Simulation summary

Sb on As's site in zinc-blende AlAs in F-43m (with the pure elements as reservoirs) was studied in DFT-HSE06 (remark: not checked against measurements), where its defect formation enthalpy with the Fermi energy at midgap equals 0.92 eV, its favoured charge state with the Fermi energy at the middle of the band gap equals 0.00 e and its defect formation energy at the valence band maximum (q = 0) equals 0.92 eV.

Within rev-vdW-DF2//r2SCAN+rVV10, the reaction Si2Cl6(g) → Si2Cl5* + Cl* (dissociative adsorption) at two bonded surface atoms (bare Si and bare Si) on otherwise H-covered Si(110) (1.25 nm² cell) (remark: not checked against measurements) is found to have a reactant adsorption energy (negative if bound) of -0.45 eV and a product energy relative to the isolated reactants of -2.16 eV.

Al0.67Sc0.33N in the zinc blende structure with titanium occupying 4.17% of the cation sites and carbon 4.17% of the anion sites (stress-free, one quasi-random Al30Sc16Ti2C2N46 cell) was studied in r2SCAN+rVV10 (remark: not checked against measurements), where its ΔE relative to wurtzite equals 118.5 meV per formula unit.

Within HISS, interstitial H near the interface of amorphous Al2O3 on β-Ga2O3(-201) (0.0 Å into the β-Ga2O3 from interface 2, bonded to 1 O at charge +1, bonded to 1 Ga at charge -1, Fermi level at the VBM of β-Ga2O3, against H2 molecules) (remark: one site in one model; not checked against measurements) is found to have a formation energy, charge state +1 of -4.22 eV.

Li on Zn's site next to interstitial H in InGaZnO4 in P2/m (with its cations ordered, in its lowest form at each charge) was studied in DFT-HSE06 (remark: not checked against measurements), where its ΔE_f (q = 0) at a hydrostatic volume change ΔV/V_0 = -1.5% equals -5 meV, its ΔE_f (q = 0) at a hydrostatic volume change ΔV/V_0 = +1.5% equals -4 meV, its ΔE_form (-2% biaxial strain, (001) plane, q = 0) equals -76 meV, its ΔE_form (+2% biaxial strain, (001) plane, q = 0) equals 42 meV, its formation energy change ΔE_form of the defect in charge state 0 (uniaxial stress ∥ [100], -1% strain) equals -4 meV and its formation energy change ΔE_form of the defect in charge state 0 (uniaxial stress ∥ [100], +1% strain) equals 1 meV.

RuO(dmpd) adsorbed on Ru(10-15) (dmpd: 2,4-dimethylpentadienyl) was studied in r2SCAN+rVV10//rev-vdW-DF2 (remark: the same calculation in rev-vdW-DF2 missed its lab check), where its formation energy (reference phases: Ru(s), CH4(g), H2O(g), H2(g)) equals 4.07 eV.

Within rev-vdW-DF2 on r2SCAN+rVV10 geometries, one Cr atom on free-standing monolayer h-BN with a V_B + 3 O complex (single B vacancy, 3 rim atoms replaced by O) (remark: the same calculation in r2SCAN+rVV10 missed its lab check) is found to have an E_ads at the most favorable site, referenced to the isolated atom, positive for binding of 0.35 eV, an energy at the penetration transition state, referenced to the free atom of 2.00 eV, an energy at the most stable site relative to an adatom on the pristine sheet of -0.10 eV and a transition-state energy for passing through the sheet, relative to an adatom on the pristine sheet of 2.24 eV.

the gas-phase reaction Rh(MeCp)(C2H4)2 → Rh(MeCp)(C2H4) + C2H4 was studied in a collision-limit estimate on ωB97M-V//PBE0-D3(BJ) (remark: not checked against measurements), where its log10 k_∞ (s⁻¹), upper bound, 200 °C equals 1.4, its log10 k_∞ (s⁻¹), upper bound, 300 °C equals 4.4 and its log10 k_∞ (s⁻¹), upper bound, 400 °C equals 6.4.

Within ωB97M-V//ωB97X-D3(BJ), the gas-phase oxidative addition Rh(C2H4)Cp + CH3CH2I → Rh(C2H4)(C2H5)CpI (remark: this method missed its lab check on transition metals' reaction enthalpies) is found to have an enthalpy of reaction at 298 K of -145.8 kJ/mol, a Gibbs free energy of reaction at 100 °C and 1 bar of -76.7 kJ/mol, a Gibbs free energy of reaction at 200 °C and 1 bar of -57.9 kJ/mol, a Gibbs free energy of reaction at 300 °C and 1 bar of -39.3 kJ/mol and a Gibbs free energy of reaction at 400 °C and 1 bar of -20.9 kJ/mol.

Within DFT-HSE06, a Zr vacancy in HfZrO4 in Pc, #7 (an ordered alloy, in its lowest form at each charge) (remark: not checked against measurements) is found to have an Ω_rel for q = -2 with E_F at the valence-band maximum of 5.7 Å³, a charge-state -2 relaxation volume, Fermi level pinned to the conduction band edge of 2.2 Å³, a linear strain dependence of the formation energy under in-plane biaxial tension on (001), defect charge -2, Fermi level pinned at the valence band edge of 16 meV/% and a strain derivative of the defect formation energy under uniaxial tension along [100], charge state -2, Fermi level at the VBM of 88 meV/%.

Within RPBE + a wind-force scattering model, the migration of a lattice Al atom into a neighboring V_Al site in CuAl in C2/m, #12 (2.88 Å jump with fractional vector -0.12, 0, -0.5, from the 2d Al site to the 4i Al site whose nearest neighbor is Cu at 2.50 Å, cell with β = 125°) (remark: the same calculation in r2SCAN missed its lab check) is found to have an electron-wind parameter K = ρZ_wind for I ∥ jump vector, counted negative when the wind drives the atom along the electron flow of -59 uOhm cm.

A Si atom (bonded to O and 3 C) of intact adsorbed SiMe3(OMe) on dehydrated amorphous SiO2 with strained, exposed Si sites and 1.4 free OH/nm² (coverage 0.69 per nm²) was studied in PBEsol ΔSCF on r2SCAN+rVV10 geometries (remark: not checked against measurements; one small patch, and a learned potential made the glass; the surface is metastable, as it has a lower form), where its core-level Si 2p3/2 binding-energy shift (relative to Si bonded to O and 3 C in gaseous SiMe3(OMe)) equals 1.45 eV.